Simulation summary

| Compound | Space group | Case | Functional | Remark | Result |
|---|---|---|---|---|---|
| CaIn | I4/mmm, #139 | (101)-oriented surface, 2 In termination above Ca | r2SCAN meta-GGA | - | mean tensile surface stress (τ_11 + τ_22)/2 0.3 N/m |
| MgZn2N2 | P-3m1 | interstitial Zn | HSE06 hybrid DFT | further charges may be stable | ε(+2/+1) − E_v 1.45 eV; E_c − ε(+2/+1) 0.00 eV; ε(+1/0) − E_v 1.45 eV; E_c − ε(+1/0) 0.00 eV |